{"formula": "ScRh4Ga3 intermetallic", "sg": "R-3m", "xc": "PBEsol", "density of states within about 0.2 eV of the Fermi level [states/eV per atom]": 0.297, "shear modulus (Hill average) [GPa]": 80.53, "Young's modulus (Hill average) [GPa]": 212.7, "elastic constant C11 [GPa]": 308.8, "elastic constant C12 [GPa]": 149.0, "elastic constant C13 [GPa]": 132.6}
{"formula": "YMn2Si2 (yttrium manganese silicide)", "sg": "I4/mmm", "case": "(100) facet, 7.7 Å film", "xc": "HSE12", "density of states within about 0.2 eV of the Fermi level [states/eV per atom]": 0.324, "spin polarisation near the Fermi level [%]": 19.70, "largest spin moment on one atom [μB]": 3.891}